An O atom (bonded to 2 Si at 1.59 Å with an angle of 145°; 4.7 Å from the defect's centre; 5.8 Å into the amorphous SiO2 from the other interface) at an O vacancy (charge 0; 3.0 Å into the amorphous SiO2 from the interface) in a stack of o-phase Hf₀.₅Zr₀.₅O₂(100) on an amorphous SiO₂ layer was studied in HSE06 ΔSCF (remark: atoms' shifts narrowly missed their lab check; one small model of the interface; the alloy is an ordered stand-in; includes this model's interface dipole), where its core-level O 1s binding-energy shift (relative to the mean line inside the orthorhombic Hf0.5Zr0.5O2 without the defect) equals 1.64 eV.
An O atom (bonded to 1 H at 0.97 Å and 2 Al at 1.78 to 2.04 Å; 0.0 Å from the defect's centre; 1.7 Å into the amorphous Al2O3 from the interface) at an O dangling bond (backed by one Al) (charge -1; 1.7 Å into the amorphous Al2O3 from the interface) in a stack of amorphous Al2O3 on monolayer WSe2 was studied in PBEsol ΔSCF on HSE06+D3(BJ) geometries (remark: atoms' shifts narrowly missed their lab check; one small model of the interface; includes a wider rearrangement of the stack; a bond of the stack has broken; the defect has rebonded away from its first site), where its core-level O 1s binding-energy shift (relative to the mean line inside the amorphous Al2O3 without the defect) equals -0.02 eV, its initial-state part of the O 1s shift (relative to the mean line inside the amorphous Al2O3 without the defect) equals -0.18 eV and its final-state (screening) part of the O 1s shift (relative to the mean line inside the amorphous Al2O3 without the defect) equals 0.16 eV.
An O atom (of a hydroxyl; neighbours Ga at 1.86 Å (which has 5 O), Ga at 1.94 Å (5 O); H at 0.997 Å; 1.0 Å from the defect) at interstitial H (charge +1; as a hydroxyl; nearest metals Ga at 2.3 Å, Ga at 2.3 Å, Ga at 2.5 Å, Ga at 3.3 Å and Ga at 3.3 Å) in amorphous gallium zinc oxide with an atomic Ga:Zn ratio of 5:1 was studied in r2SCAN ΔSCF (remark: a learned potential made the glass; without the cell's charged background, about 0.2 eV higher per unit of positive charge), where its core-level O 1s binding-energy shift (relative to its element's mean in the defect-free film) equals 1.13 eV.
An O atom (in C5H7O2; bonded to C, and to In of the surface; one of 2 alike) of reacted acetylacetone (enol) (split into C5H7O2 (on In) and H (on O)) on hydroxylated bixbyite In2O3(111), with 3.4 bridging OH per nm² (coverage 0.56 per nm²) was studied in r2SCAN ΔSCF on r2SCAN+rVV10 geometries (remark: not checked against measurements; other products may be lower), where its core-level O 1s binding-energy shift (relative to O bonded to C in gaseous Hacac) equals -1.34 eV, its initial-state part of the O 1s shift (relative to O bonded to C in gaseous Hacac) equals 0.00 eV and its final-state (screening) part of the O 1s shift (relative to O bonded to C in gaseous Hacac) equals -1.34 eV.
An O atom (bonded to 1 Si at 1.71 Å and 2 Al at 2.00 Å; bonded to the added Si; 3.8 Å into the amorphous Al2O3 from the electrode's outer plane) at Si on Al's site (2.2 Å into the amorphous Al2O3 from the electrode's outer plane) in a stack of TiN(001)/amorphous Al₂O₃/TiN(001) with an excess of 5.2 O atoms nm⁻² was studied in LAK ΔSCF on r2SCAN geometries (remark: atoms' shifts narrowly missed their lab check; one small model of the interface; the stack has a lower, rebuilt form; the shift's zero is unsure by a few tenths of an eV), where its core-level O 1s binding-energy shift (relative to the mean line 3 to 5.5 Å from the metal in the amorphous Al2O3 without the defect) equals -0.04 eV.
Within r2SCAN ΔSCF on HSE06 geometries, an O atom (bonded to 3 Zr at 1.97 to 2.17 Å; 3.3 Å from the defect's centre; 1.5 Å into the amorphous ZrO2 from the interface) at an O vacancy (charge 0; 2.8 Å into the amorphous ZrO2 from the interface) in a stack of a-ZrO₂ on a-SiO₂ (remark: atoms' shifts narrowly missed their lab check; one small model of the interface; includes a wider rearrangement of the stack; atoms move off their sites) is found to have a core-level O 1s binding-energy shift (relative to the mean line inside the amorphous ZrO2 without the defect) of 0.06 eV.
An O atom (neighbours Ga at 1.88 Å (which has 4 O), Ga at 1.89 Å (4 O), Ga at 1.98 Å (4 O); 2.21 Å from the defect) at an O vacancy (charge +2; the missing O was bonded to 1 In and 2 Ga; nearest metals Ga at 2.1 Å, Ga at 2.4 Å, In at 2.5 Å, Ga at 3.6 Å and Ga at 3.6 Å) in amorphous In-Ga oxide (In:Ga = 1:5) was studied in r2SCAN ΔSCF (remark: not checked against measurements; a learned potential made the glass; includes a lasting rearrangement of the glass; without the cell's charged background, about 0.2 eV higher per unit of positive charge), where its core-level O 1s binding-energy shift (relative to its element's mean in the defect-free film) equals 1.05 eV.
Within PBEsol ΔSCF on HSE06 geometries, an O atom (bonded to 3 Hf at 1.96 to 2.20 Å; 4.5 Å from the defect's centre; 2.2 Å into the amorphous HfO2 from the interface) at an O vacancy (charge 0; 2.7 Å into the amorphous HfO2 from the interface) in a stack of HfO₂ on (001) silicon (remark: atoms' shifts narrowly missed their lab check; one small model of the interface) is found to have a core-level O 1s binding-energy shift (relative to the mean line inside the amorphous HfO2 without the defect) of -0.23 eV, an initial-state part of the O 1s shift (relative to the mean line inside the amorphous HfO2 without the defect) of -0.20 eV and a final-state (screening) part of the O 1s shift (relative to the mean line inside the amorphous HfO2 without the defect) of -0.03 eV.
Within r2SCAN ΔSCF, an O atom (bonded to 3 Al at 1.70 to 1.86 Å; 2.7 Å from the defect's centre; 3.3 Å into the amorphous Al2O3 from the electrode's outer plane) at interstitial O (1.4 Å outside the electrode's outer plane) in a stack of W(110)/amorphous Al₂O₃/W(110) with an excess of 6.2 O atoms nm⁻² (remark: atoms' shifts narrowly missed their lab check; one small model of the interface; the stack has a lower, rebuilt form; the shift's zero is unsure by a few tenths of an eV) is found to have a core-level O 1s binding-energy shift (relative to the mean line 3 to 5.5 Å from the metal in the amorphous Al2O3 without the defect) of -0.36 eV.
An O atom (neighbours Ga at 1.87 Å (which has 4 O), Ga at 1.87 Å (4 O), Ga at 2.10 Å (4 O); 2.22 Å from the defect) at an O vacancy holding one H (charge -1; as H on metal; the missing O was bonded to 3 Ga; nearest metals Ga at 2.0 Å, Ga at 2.0 Å, Ga at 2.6 Å, Ga at 2.7 Å and Ga at 3.0 Å) in non-crystalline Ga₂O₃ was studied in r2SCAN ΔSCF (remark: not checked against measurements; a learned potential made the glass; metals trap two of the electrons; without the cell's charged background, about 0.2 eV higher per unit of positive charge), where its core-level O 1s binding-energy shift (relative to its element's mean in the defect-free film) equals -0.71 eV.
An O atom (neighbours In at 2.05 Å (which has 5 O), Zn at 2.07 Å (5 O), In at 2.07 Å (6 O), Zn at 2.31 Å (4 O); 2.65 Å from the defect) at interstitial H (charge -1; as H on metal; nearest metals Zn at 1.7 Å, Zn at 1.8 Å, In at 2.9 Å, Zn at 3.0 Å and Zn at 3.2 Å) in amorphous indium zinc oxide with an atomic In:Zn ratio of 1:2 was studied in r2SCAN ΔSCF (remark: not checked against measurements; a learned potential made the glass; usually not the lowest form at this charge; without the cell's charged background, about 0.2 eV higher per unit of positive charge), where its core-level O 1s binding-energy shift (relative to its element's mean in the defect-free film) equals -0.13 eV.
Within LAK ΔSCF on r2SCAN geometries, an O atom (neighbours Zn at 1.96 Å (which has 4 O), In at 2.28 Å (5 O), In at 2.30 Å (6 O), In at 2.31 Å (3 O); 3.04 Å from the defect) at an O vacancy with one H 3.0 Å away (charge -1; as H on metal; the missing O was bonded to 2 In and 1 Zn; the metals nearest to the vacant site are In at 1.4 Å, In at 2.4 Å, Zn at 2.6 Å, Ga at 3.1 Å and In at 3.7 Å) in underdense amorphous InGaZnO₄ of density 4.75 g/cm³ (remark: not checked against measurements; a learned potential made the glass; metals trap two of the electrons, and in HSE06 such forms are almost never as stable as charge +1; without the cell's charged background, about 0.2 eV higher per unit of positive charge) is found to have a core-level O 1s binding-energy shift (relative to its element's mean in the defect-free film) of -0.86 eV.
Within PBEsol ΔSCF on HSE06 geometries, an O atom (bonded to 1 Ga at 1.91 Å, 2 Zn at 2.02 to 2.16 Å and 1 Sn at 2.15 Å; bonded to the added Sn; 1.7 Å into the amorphous InGaZnO4 from the interface) at Sn on Ga's site (charge +1; 3.3 Å into the amorphous InGaZnO4 from the interface) in a stack of a-HfO₂ on a-InGaZnO₄ (remark: atoms' shifts narrowly missed their lab check; one small model of the interface; includes a wider rearrangement of the stack) is found to have a core-level O 1s binding-energy shift (relative to the mean line inside the amorphous InGaZnO4 without the defect) of 0.33 eV, an initial-state part of the O 1s shift (relative to the mean line inside the amorphous InGaZnO4 without the defect) of 0.37 eV and a final-state (screening) part of the O 1s shift (relative to the mean line inside the amorphous InGaZnO4 without the defect) of -0.04 eV.
Within HSE06 ΔSCF on r2SCAN geometries, a complex of Nb replacing Mo and O replacing S (Nb_Mo–O_S) in 2H-MoS₂ (2H polytype, at the measured lattice, charge -1, atom: O with 2 Mo at 2.07 Å and 1 Nb at 2.08 Å, part of the defect) (remark: such values missed their lab check) is found to have a core-level O 1s binding-energy shift (relative to O on S's site at charge 0) of -0.60 eV.
Within LAK ΔSCF on r2SCAN geometries, the O atom (of those within 4 Å) whose 1s level changes most at an O vacancy (charge +2) in amorphous 10:1:1 indium-gallium-zinc oxide (remark: not checked against measurements; a learned potential made the glass; without the cell's charged background, about 0.2 eV higher per unit of positive charge; some sites aren't minima in HSE06; some sites include a lasting rearrangement of the glass) is found to have a core-level O 1s binding-energy shift (relative to its element's mean in the defect-free film, mean over 33 sites) of 0.30 eV, a core-level O 1s binding-energy shift (relative to its element's mean in the defect-free film, lowest of 33 sites) of -1.03 eV, a core-level O 1s binding-energy shift (relative to its element's mean in the defect-free film, highest of 33 sites) of 1.16 eV, a core-level O 1s binding-energy shift (relative to its element's mean in the defect-free film, mean over the 3 sites where it's bonded to 2 In, 1 Ga and 1 Zn) of 0.45 eV, a core-level O 1s binding-energy shift (relative to its element's mean in the defect-free film, mean over the 6 sites where it's bonded to 3 In) of 0.11 eV and a core-level O 1s binding-energy shift (relative to its element's mean in the defect-free film, mean over the 8 sites where it's bonded to 3 In and 1 Zn) of 0.36 eV.
An O atom (neighbours Ga at 1.86 Å (which has 4 O), Zn at 1.96 Å (2 O), Zn at 1.98 Å (5 O); 3.47 Å from the defect) at an O vacancy holding one H (charge -1; as H on metal; the missing O was bonded to 2 Ga and 1 Zn; nearest metals Ga at 1.4 Å, Zn at 1.8 Å, Ga at 2.2 Å, Ga at 3.1 Å and Ga at 3.2 Å) in amorphous gallium zinc oxide with an atomic Ga:Zn ratio of 2:1 was studied in r2SCAN ΔSCF (remark: not checked against measurements; a learned potential made the glass; metals trap two of the electrons; without the cell's charged background, about 0.2 eV higher per unit of positive charge), where its core-level O 1s binding-energy shift (relative to its element's mean in the defect-free film) equals -0.56 eV.
Within HSE06 ΔSCF on r2SCAN geometries, the O atom (of those within 4 Å) whose 1s level changes most at an O vacancy (charge 0) in amorphous gallium zinc oxide with an atomic Ga:Zn ratio of 1:5 (remark: not checked against measurements; a learned potential made the glass; some sites include a lasting rearrangement of the glass) is found to have a core-level O 1s binding-energy shift (relative to its element's mean in the defect-free film, mean over 28 sites) of -0.19 eV, a core-level O 1s binding-energy shift (relative to its element's mean in the defect-free film, lowest of 28 sites) of -0.90 eV, a core-level O 1s binding-energy shift (relative to its element's mean in the defect-free film, highest of 28 sites) of 0.59 eV, a scatter (1σ) of the core-level O 1s binding-energy shift (over 28 sites) of 0.36 eV, a core-level O 1s binding-energy shift (relative to its element's mean in the defect-free film, mean over the 8 sites where it's bonded to 1 Ga and 2 Zn) of -0.31 eV and a core-level O 1s binding-energy shift (relative to its element's mean in the defect-free film, mean over the 6 sites where it's bonded to 1 Ga and 3 Zn) of 0.20 eV.
Within r2SCAN ΔSCF, an O atom (neighbours Ga at 1.81 Å (which has 4 O), In at 2.11 Å (6 O), In at 2.15 Å (5 O)) in amorphous 2:3:1 indium-gallium-zinc oxide (defect-free quenched configuration #8) (remark: not checked against measurements; a learned potential made the glass) is found to have a core-level O 1s binding-energy shift (relative to its element's mean in the defect-free film) of 0.11 eV.
Within r2SCAN ΔSCF, F on O's site next to Zr on La's site in hexagonal La2O3 [P-3m1] (charge +2, on the O site with 6 La at 2.73 Å, atom: O with 1 Zr at 2.17 Å, 4 La at 2.70 to 2.88 Å and 2 O at 2.76 to 2.80 Å, 2.2 Å from the defect) (remark: such values missed their lab check) is found to have a core-level O 1s binding-energy shift (relative to the same site in the perfect crystal) of 0.52 eV, a core-level O 1s binding-energy shift (relative to the mean over O's sites in the perfect crystal) of 0.26 eV, an initial-state part of the O 1s shift (relative to the same site in the perfect crystal) of 0.45 eV and a final-state (screening) part of the O 1s shift (relative to the same site in the perfect crystal) of 0.07 eV.
Within PBEsol ΔSCF on HSE06 geometries, an O atom (bonded to 3 Al at 1.79 to 1.85 Å; 2.3 Å from the defect's centre; 2.7 Å into the amorphous Al2O3 from the interface) at an O vacancy (charge +2; 2.8 Å into the amorphous Al2O3 from the interface) in a stack of Al₂O₃ on (001) silicon (remark: atoms' shifts narrowly missed their lab check; one small model of the interface; includes a wider rearrangement of the stack) is found to have a core-level O 1s binding-energy shift (relative to the mean line inside the amorphous Al2O3 without the defect) of 1.10 eV, an initial-state part of the O 1s shift (relative to the mean line inside the amorphous Al2O3 without the defect) of 1.27 eV and a final-state (screening) part of the O 1s shift (relative to the mean line inside the amorphous Al2O3 without the defect) of -0.17 eV.
An O atom (neighbours In at 2.03 Å (which has 6 O), In at 2.08 Å (5 O), In at 2.08 Å (6 O)) in amorphous 2:1:3 indium-gallium-zinc oxide (defect-free quenched configuration #4) was studied in LAK ΔSCF on r2SCAN geometries (remark: not checked against measurements; a learned potential made the glass), where its core-level O 1s binding-energy shift (relative to its element's mean in the defect-free film) equals -0.47 eV.
An O atom (bonded to H and C; donating an H bond to O) of intact adsorbed acetylacetone (enol) on bare zinc-blende ZnS(110) (adsorbate coverage of 0.82 per nm²) was studied in r2SCAN ΔSCF on r2SCAN+rVV10 geometries (remark: not checked against measurements), where its core-level O 1s binding-energy shift (relative to O bonded to H and C in gaseous Hacac) equals 0.56 eV, its initial-state part of the O 1s shift (relative to O bonded to H and C in gaseous Hacac) equals 2.10 eV and its final-state (screening) part of the O 1s shift (relative to O bonded to H and C in gaseous Hacac) equals -1.54 eV.
Within r2SCAN ΔSCF on HSE06 geometries, an O atom (bonded to 1 Si at 1.60 Å and 1 Ga at 1.80 Å with an angle of 119°; 5.8 Å from the defect's centre; 1.1 Å into the amorphous SiO2 from the interface at the Ga face (0001) of GaN) at an O vacancy with added H (charge +1; 0.9 Å into the amorphous SiO2 from the interface at the Ga face (0001) of GaN) in a stack of GaN capped with SiO₂ on its polar surfaces (remark: atoms' shifts narrowly missed their lab check; one small model of the interface) is found to have a core-level O 1s binding-energy shift (relative to the same atom without the defect) of 0.29 eV.
Within r2SCAN ΔSCF, an O atom (neighbours Ga at 1.87 Å (which has 4 O), Ga at 1.89 Å (4 O), Ga at 1.93 Å (4 O); 1.67 Å from the defect) at an O vacancy (charge +2; the missing O was bonded to 1 In and 2 Ga; nearest metals Ga at 2.0 Å, Ga at 2.1 Å, In at 2.2 Å, Ga at 3.3 Å and Ga at 3.5 Å) in amorphous In-Ga oxide (In:Ga = 1:2) (remark: not checked against measurements; a learned potential made the glass; without the cell's charged background, about 0.2 eV higher per unit of positive charge) is found to have a core-level O 1s binding-energy shift (relative to its element's mean in the defect-free film) of 1.11 eV.